Simulation summary

HSE06+D3 gives HfPtO4 (Cmmm, #65) (Cmmm starting structure) a calculated band-gap energy of 2.21 eV.